DFT-r2SCAN gives the (011) surface of Ba2SiS4 [P21/m] a surface energy of 0.33 J m-2.